Simulation summary

With DFT (PBEsol), we obtain for MnP-type tungsten monophosphide (100) in Pnma, orthorhombic (d_slab = 14.2 Å) (remark: doubtful: it includes the strain energy of another functional's geometry) a surface energy per unit area of 2.52 J/m2.
Calculations on silicon(IV) oxide (010) in Cc, monoclinic (d_slab = 4.4 Å) with MACE-MPA-0 (machine-learned potential) yield a surface energy per unit area of 0.57 J/m2. In the lab, SiO2 (amorphous) shows a mean surface energy of 0.259 J/m² (296 K, heat of solution).
With PET-OMat-S (machine-learned potential), we obtain for the (11-20) surface of TaNbC2 in P-6m2 (9.1 Å film) a surface energy per unit area of 2.26 J/m2.
With PW91, we obtain for the (100) surface of Sr2Ca2SiGe in Pmn21 (4.9 Å film) (remark: doubtful: it includes the strain energy of another functional's geometry) a surface energy per unit area of 0.54 J/m2.
With PET-MAD-S 1.6 (machine-learned potential), we obtain for ZrTiGe2Si2 (100) in C2, monoclinic (d_slab = 8.7 Å) a surface energy per unit area of 1.42 J/m2.
With DFT (PBE), we obtain for the (001) surface of monteponite (cadmium monoxide) (d_slab = 21.2 Å) (remark: doubtful: it includes the strain energy of another functional's geometry) a surface energy per unit area of 0.45 J/m2. When CdO (Fm-3m) is measured, the mean surface energy is 0.5 J/m² (rough surface enthalpy from heat of dissolution of powder, heat of solution calorimetry).
Calculations on 211 MAX phase Nb2AlC (10-10) (d_slab = 10.7 Å) with DFT (r2SCAN) yield a surface energy per unit area of 2.97 J/m2.
With DFT (PBE), we obtain for marcasite-type copper diselenide (010) (d_slab = 12.2 Å) (remark: doubtful: it includes the strain energy of another functional's geometry) a surface energy per unit area of 0.07 J/m2.
Calculations on AuCu3Sn4 (10-10) in P-3m1, trigonal (d_slab = 3.7 Å) with DFT (PBE) yield a surface energy per unit area of 0.55 J/m2.
With DFT (PBE), we obtain for ordered Hf0.5Zr0.5O2 (100) in Pmmn, orthorhombic (d_slab = 8.9 Å) (remark: doubtful: it includes the strain energy of another functional's geometry) a surface energy per unit area of 1.36 J/m2.
Calculations on rock-salt lead monotelluride (110) (d_slab = 11.6 Å) with PET-MAD-S 1.6 (machine-learned potential) yield a surface energy per unit area of 0.42 J/m2.
Calculations on TiTaNbMo3 (010) in Cmm2, orthorhombic (d_slab = 6.8 Å) with r2SCAN+rVV10 (remark: doubtful: it includes the strain energy of another functional's geometry) yield a surface energy per unit area of 2.85 J/m2.
With DFT (PBE), we obtain for NaCl-type lutetium monoselenide (110) (d_slab = 5.9 Å) (remark: doubtful: it includes the strain energy of another functional's geometry) a surface energy per unit area of 0.74 J/m2.
With SevenNet-l3i5 (machine-learned potential), we obtain for the (100) surface of PdNiGe2 in Pmn21 (3.5 Å film) a surface energy per unit area of 0.71 J/m2.
With DFT (PBE), we obtain for the (001) surface of Li4RhH4 in I4/m (8.0 Å film) a surface energy per unit area of 0.61 J/m2.
Calculations on the (010) surface of HgZn3S4 in Cm (5.8 Å film) with PBEsol+D3(BJ) (remark: doubtful: it includes the strain energy of another functional's geometry) yield a surface energy per unit area of 0.74 J/m2.
With DFT (PBEsol), we obtain for Sr2Pt2Cd (100) in Immm, orthorhombic (d_slab = 6.8 Å) a surface energy per unit area of 0.88 J/m2.
With DFT (r2SCAN), we obtain for the (11-20) surface of Al3As2Sb in P3m1 (10.3 Å film) a surface energy per unit area of 0.70 J/m2.
With DFT (LDA), we obtain for W2Ag (11-20) in P-3m1, trigonal (d_slab = 11.6 Å) (remark: doubtful: it includes the strain energy of another functional's geometry) a surface energy per unit area of 2.80 J/m2.
With PET-OMat-S (machine-learned potential), we obtain for CaCo2P2 (100) in I4/mmm, tetragonal (d_slab = 5.8 Å) a surface energy per unit area of 1.24 J/m2.
With BLYP, we obtain for cubic titanium(IV) carbide (001) (d_slab = 4.3 Å) a surface energy per unit area of 1.37 J/m2. When TiC (Fm-3m) is measured, the mean surface energy is 1.19 J/m² (face).
Calculations on calcium diiodide (001) in Pnnm, orthorhombic (d_slab = 4.5 Å) with SevenNet-0 (machine-learned potential) yield a surface energy per unit area of 0.11 J/m2.
With SevenNet-0 (machine-learned potential), we obtain for the (11-20) surface of InGaSbAs in R3m (6.5 Å film) a surface energy per unit area of 0.39 J/m2.
Calculations on ZrWTe8 (110) in P422, tetragonal (d_slab = 9.1 Å) with DFT (PBEsol) yield a surface energy per unit area of 0.23 J/m2.
With DFT (PBEsol), we obtain for copper germanium selenide (010) in Cc, monoclinic (d_slab = 17.6 Å) a surface energy per unit area of 0.43 J/m2.
Calculations on the (001) surface of Pt in Fm-3m (5.9 Å film) with MACE-MPA-0 (machine-learned potential) yield a surface energy per unit area of 1.94 J/m2. In the lab, Pt (Fm-3m) shows a mean surface energy of 2.28 J/m² (polycrystal).
Calculations on Ga3P2As (100) in I-4m2, tetragonal (d_slab = 5.8 Å) with PET-OMat-S (machine-learned potential) yield a surface energy per unit area of 0.70 J/m2.
Calculations on HfTiGeSi3 (100) in C2, monoclinic (d_slab = 4.3 Å) with r2SCAN+D3(BJ)-ATM yield a surface energy per unit area of 1.68 J/m2.
With PW91, we obtain for rutile titanium(IV) oxide (110) (d_slab = 12.9 Å) (remark: doubtful: it includes the strain energy of another functional's geometry) a surface energy per unit area of 0.42 J/m2. Measurements on TiO2 (rutile, P42/mnm) find a mean surface energy of 2.2 J/m² (surface enthalpy).
Calculations on Pt2AgZn (110) in P4/mmm, tetragonal (d_slab = 4.0 Å) with DFT (PBEsol) (remark: doubtful: it includes the strain energy of another functional's geometry) yield a surface energy per unit area of 1.82 J/m2.
Calculations on LuNi2Ge2 (100) in I4/mmm, tetragonal (d_slab = 6.0 Å) with MACE-MPA-0 (machine-learned potential) yield a surface energy per unit area of 1.34 J/m2.
Calculations on the (010) surface of BiSb3Se3Te3 in Cm (4.2 Å film) with DFT (PBE) yield a surface energy per unit area of 0.14 J/m2.